LC-ωPBE gives an O vacancy near the interface of a SiO2 layer on the polar faces of GaN (3.0 Å into the amorphous SiO2 from interface 1, the Ga face, (0001), of GaN against SiO2, total charge 0, reaction: among the atoms of Si-Si + a free H atom, a step that breaks Ga-O and forms Si-H) (remark: one path at one site in one model; a more direct path may be much lower; a doubtful saddle; no saddle lies above both ends; not checked against measurements) an E_TS relative to the isolated neutral site and a free H atom of -0.94 eV. r²SCAN+rVV10 gives an O vacancy near the interface of SiO2 on Si-strained Si0.75Ge0.25(001) (5.7 Å into the amorphous SiO2 from interface 1, total charge 0, reaction: Si-Si + a free H atom → Si• + H-Si, or a bridge of H) (remark: one path at one site in one model; not checked against measurements) an E_TS relative to the isolated neutral site and a free H atom of -0.15 eV and a FS energy w.r.t. neutral site + H atom at infinite separation of -1.80 eV. RPBE predicts that an O vacancy near the interface between amorphous SiO2 and monolayer MoS2, SiO2 on top (8.0 Å into the amorphous SiO2 from interface 1, total charge 0, reaction: Si-Si + a free H atom → Si• + H-Si, or a bridge of H) (remark: one path at one site in one model; may include a change elsewhere in the stack; not checked against measurements) has an E_TS relative to the isolated neutral site and a free H atom of 0.29 eV and a FS energy w.r.t. neutral site + H atom at infinite separation of -1.74 eV.